DFT results

* Zr3N4 (I-43d), neutral Zr vacancy, 28-atom cell: r²SCAN mean outward relaxation of the nearest neighbours around the defect 0.449 Å, maximum host-atom displacement 0.824 Å
* karrooite (MgTi₂O₅) (Cmcm, No. 63): GGA-PBE (remark: doubtful: it includes the strain energy of another functional's geometry) E_f -2.94 eV per atom; vs measured: formation enthalpy = -2509.3 kJ/mol (298 K, solution calorimetry)
* rutile VO₂(100) slab, 4.5 Å film: GGA-PBEsol density of states within about 0.2 eV of the Fermi energy 0.391 states/eV per atom, spin polarization near EF 97.07 %
* CoNiCuAl₃(010) slab (Amm2, No. 38), 6.1 Å film: vdW-DF-cx work function φ 4.61 eV
* VSnS4 (P2/m), sheet, 2 layers: DFT-LDA maximum atom-resolved spin moment 0.564 μB
* GeSc₂Se₂Te₂ (Imm2, No. 44): GGA-PBE volume 26.6 Å3/atom
* Hf₂S(101̄0) slab (P6₃/mmc, No. 194), 11.6 Å film: GGA-PBE (remark: doubtful: it includes the strain energy of another functional's geometry) γ_surf 2.18 J/m2
* Na3LiO2 (Pn-3m): GGA-PBEsol highest zone-center phonon frequency of the computed cell 400.4 1/cm
* Mg2SiSe6S (R3), sheet, 2 layers: HSE (remark: doubtful: the step to a band edge, which was taken from another method's bands, may not hold here) calculated E_gap 0.89 eV
* La₄InSnGe₄ (P4/m, No. 83), neutral La vacancy (V_La), 30-atom cell: GGA-PBE density of states within about 0.4 eV of the Fermi energy 0.507 states/eV per atom
* LaPd₂Sb₂(100) slab (P4/nmm, No. 129), 4.6 Å film: GGA-PBEsol γ_surf 0.81 J/m2
* Ta₃Zr₂NbN₃ (Cm, No. 8): GGA-PBEsol calculated E_gap 0.00 eV
* umangite (Cu₃Se₂), (100) surface plane, 9.4 Å film: GGA-PBEsol calculated E_gap 0.00 eV
* RuGeO₄(010) slab (Cmmm, No. 65), 6.3 Å film: GGA-PBEsol work function φ 6.11 eV
* CdI2-type MgBr₂, nanosheet, 1 layer: PBE+D3(BJ) valence band maximum below the vacuum level 7.32 eV
* ordered Sn₀.₂₅Si₀.₇₅(112̄0) slab (P3m1, No. 156), 12.2 Å film, hydrogen-capped: r²SCAN conduction band minimum below the vacuum level 3.49 eV